Computed values

Q: What does HSE06 give for Li8Se3SO16 in No. 3?
A: The mass density is 2.898 g/cc, the average distance from each atom to its closest neighbor is 1.697 Å, the cell length a is 6.161 Å, the length of lattice vector b is 7.126 Å, the c is 7.575 Å and the cell angle beta (conventional cell) is 90.86 degrees.

Task: estimate the PBEsol result for Nb2Ag in No. 65.
Answer: mass density 9.448 g/cc, average distance from each atom to its closest neighbor 2.739 Å, cell length a 4.388 Å, length of lattice vector b 10.37 Å, c 4.537 Å and mean Nb-site bond distance (CN = 12) 2.933 Å

Q: What does HSE06 give for Sn2Cd2S3Se in Pmm2?
A: The mass density is 4.332 g/cc, the average distance from each atom to its closest neighbor is 2.645 Å, the cell length a is 4.303 Å, the length of lattice vector b is 8.906 Å, the c is 6.375 Å and the mean Sn-site bond distance (CN = 4) is 2.820 Å.

Q: What does r2SCAN give for NbNi4 in I4/m?
A: The mass density is 9.259 g/cc, the average distance from each atom to its closest neighbor is 2.497 Å, the cell length a is 5.751 Å, the c is 3.553 Å and the mean Nb-site bond distance (CN = 12) is 2.568 Å.

Q: What does r2SCAN give for platinous sulfide in No. 225?
A: The mass density is 11.93 g/cc, the average distance from each atom to its closest neighbor is 2.510 Å, the cell length a is 5.019 Å and the shortest interatomic distance involving Pt is 2.510 Å.
In experiments on PtS (cooperite, P42/mmc), the density is 10.2 g/cm³ (calculated from X-ray cell).

Q: What does r2SCAN give for Ga5N2Sb3 in No. 160?
A: The mass density is 5.736 g/cc, the average distance from each atom to its closest neighbor is 2.267 Å, the cell length a is 3.911 Å, the c is 48.63 Å and the mean Sb-site bond distance (CN = 4) is 2.569 Å.

Q: What does PBEsol give for KVHFBr2 in No. 47?
A: The mass density is 3.608 g/cc, the average distance from each atom to its closest neighbor is 2.314 Å, the cell length a is 3.717 Å, the length of lattice vector b is 3.863 Å, the c is 8.649 Å and the mean distance between the Br site and its first-shell neighbors is 2.494 Å.

Task: estimate the PBEsol result for Pd5Zn3 in Cmmm.
Answer: mass density 10.78 g/cc, average distance from each atom to its closest neighbor 2.605 Å, cell length a 6.843 Å, length of lattice vector b 8.122 Å, c 4.035 Å and mean Pd-site bond distance (CN = 12) 2.726 Å

Task: estimate the PBEsol result for SmFeGe in No. 129.
Answer: mass density 8.275 g/cc, average distance from each atom to its closest neighbor 2.570 Å, cell length a 4.086 Å, c 6.703 Å and mean Ge-site bond distance (CN = 4) 2.370 Å

Q: What does r2SCAN give for HfZrSnO6 in No. 107?
A: The mass density is 8.226 g/cc, the average distance from each atom to its closest neighbor is 2.192 Å, the cell length a is 3.586 Å, the c is 15.21 Å and the mean Sn-site bond distance (CN = 8) is 2.197 Å.

Task: estimate the PBEsol result for FeGa2 in No. 70.
Answer: mass density 8.495 g/cc, average distance from each atom to its closest neighbor 2.469 Å, cell length a 4.608 Å, length of lattice vector b 7.891 Å, c 8.399 Å and mean Ga-site bond distance (CN = 10) 2.585 Å

Q: What does r2SCAN give for KLaSn2O6 in No. 123?
A: The mass density is 6.325 g/cc, the average distance from each atom to its closest neighbor is 2.186 Å, the cell length a is 4.054 Å, the c is 8.168 Å and the mean Sn-site bond distance (CN = 6) is 2.046 Å.

Task: estimate the PBEsol result for Cr3Te4 in R-3.
Answer: mass density 7.277 g/cc, average distance from each atom to its closest neighbor 2.529 Å, cell length a 9.846 Å, c 10.87 Å and mean Cr-site bond distance (CN = 9) 2.562 Å

Task: estimate the r2SCAN result for pyrochlore bismuth tin oxide (+1% [110] uniaxial strain).
Answer: mass density 8.433 g/cc, average distance from each atom to its closest neighbor 2.132 Å, shortest center-to-vertex distance in the Sn coordination polyhedron 2.063 Å, distance from tin to the furthest atom in its first coordination sphere 2.084 Å and average strain perpendicular to the loading direction -0.299 %

Q: What does r²SCAN+D3(BJ) give for ScB3N4 in Imm2?
A: The mass density is 2.631 g/cc, the average distance from each atom to its closest neighbor is 1.517 Å, the cell length a is 2.649 Å, the length of lattice vector b is 12.49 Å, the c is 5.092 Å and the mean Sc-site bond distance (CN = 3) is 1.843 Å.

Task: estimate the r²SCAN+D3(BJ) result for Mo2Pt2S5Te3 in P3m1.
Answer: mass density 7.481 g/cc, average distance from each atom to its closest neighbor 2.496 Å, cell length a 3.404 Å, c 24.89 Å and mean distance between the Pt site and its first-shell neighbors 2.415 Å

Q: What does r2SCAN give for Sr2PtPdPb4 in No. 38?
A: The mass density is 10.09 g/cc, the average distance from each atom to its closest neighbor is 2.975 Å, the cell length a is 7.929 Å, the length of lattice vector b is 4.606 Å, the c is 11.77 Å and the mean Sr-site bond distance (CN = 13) is 3.576 Å.

Task: estimate the PBEsol result for YCuPb in No. 194.
Answer: mass density 9.128 g/cc, average distance from each atom to its closest neighbor 2.815 Å, cell length a 4.545 Å, c 7.314 Å and mean Y-site bond distance (CN = 12) 3.198 Å

Q: What does PBEsol give for TaIrCoCu in No. 216?
A: The mass density is 15.36 g/cc, the average distance from each atom to its closest neighbor is 2.591 Å, the cell length a is 5.984 Å and the mean Ta-site bond distance (CN = 8) is 2.591 Å.

Task: estimate the r2SCAN result for InAlTe2 in R-3m.
Answer: mass density 5.730 g/cc, average distance from each atom to its closest neighbor 2.968 Å and cell length a 4.141 Å

Task: estimate the r2SCAN result for Cd6SSe2Te3 in No. 12.
Answer: mass density 6.755 g/cc, average distance from each atom to its closest neighbor 2.791 Å, cell length a 21.60 Å, length of lattice vector b 4.121 Å, c 7.312 Å and cell angle beta (conventional cell) 109.6 degrees

Q: What does PBEsol give for Lu3SbO3 in C2/m?
A: The mass density is 9.713 g/cc, the average distance from each atom to its closest neighbor is 2.287 Å, the cell length a is 12.68 Å, the length of lattice vector b is 3.740 Å, the c is 11.38 Å and the cell angle beta (conventional cell) is 118.3 degrees.

Q: What does rev-vdW-DF2 give for rock-salt zinc monoxide?
A: The mass density is 6.764 g/cc and the cell length a is 4.307 Å.
Measurements on it find a density of 6.91 g/cm³ (rock salt) and a = 4.275 Å (rocksalt, high-pressure phase, X-ray diffraction).

Task: estimate the PBEsol result for CdHgZn4Se6 in No. 156.
Answer: mass density 5.938 g/cc, average distance from each atom to its closest neighbor 2.487 Å, cell length a 4.082 Å, c 20.32 Å and mean distance between the Se site and its first-shell neighbors 2.503 Å

Q: What does r2SCAN give for Pb2NbIrO6 in No. 123 (P4/mmm site ordering, fraction of unlike pairs = 33%)?
A: The mass density is 10.08 g/cc and the average distance from each atom to its closest neighbor is 2.136 Å.

Task: estimate the r2SCAN result for Zr3NbAl2C2 in No. 164 (P-3m1 site ordering, fraction of unlike pairs = 0%).
Answer: mass density 5.543 g/cc, average distance from each atom to its closest neighbor 2.444 Å, cell length a 3.270 Å and c 28.76 Å

Q: What does r2SCAN give for zinc dioxide in No. 136?
A: The mass density is 5.170 g/cc, the average distance from each atom to its closest neighbor is 1.921 Å, the cell length a is 4.568 Å, the c is 2.999 Å and the shortest interatomic distance involving Zn is 1.921 Å.
As measured, ZnO2 (Pa-3) has a density of 5.5 g/cm³ (298 K).

Task: estimate the r²SCAN+rVV10 result for TiMo2VTe8 in No. 25.
Answer: mass density 6.956 g/cc, average distance from each atom to its closest neighbor 2.725 Å, cell length a 3.596 Å, length of lattice vector b 13.77 Å, c 6.324 Å and mean V-site bond distance (CN = 6) 2.714 Å

Q: What does r2SCAN give for Hg2ZnSe3 in No. 164?
A: The mass density is 8.838 g/cc, the average distance from each atom to its closest neighbor is 2.766 Å, the cell length a is 3.946 Å, the c is 9.801 Å and the mean Se-site bond distance (CN = 6) is 2.806 Å.

Q: What does r²SCAN+rVV10 give for La4Se3 in No. 166?
A: The mass density is 6.050 g/cc, the average distance from each atom to its closest neighbor is 3.021 Å, the cell length a is 4.241 Å, the c is 41.89 Å and the mean distance between the La site and its first-shell neighbors is 3.031 Å.

Q: What does r2SCAN give for Fe3CoN4 in P-43m (+0.5% biaxial strain in the (001) plane)?
A: The mass density is 6.270 g/cc, the average distance from each atom to its closest neighbor is 1.820 Å, the shortest center-to-vertex distance in the Fe coordination polyhedron is 1.815 Å, the distance from iron to the furthest atom in its first coordination sphere is 1.816 Å and the perpendicular strain ε_⊥ along the (001) normal is -0.645 %.

Q: What does r2SCAN give for MgMn7S4Se4 in No. 156 (remark: not the ground state)?
A: The mass density is 3.662 g/cc, the average distance from each atom to its closest neighbor is 2.475 Å, the cell length a is 4.101 Å, the c is 26.56 Å and the mean Mn-site bond distance (CN = 4) is 2.507 Å.